Simulation summary

[r²SCAN] Ru3In2B2 (Cmmm, orthorhombic): bulk elastic modulus = 193 GPa
[SevenNet-0 (machine-learned potential)] Sr2RhFeGe2 (P-4m2): bulk elastic modulus = 39 GPa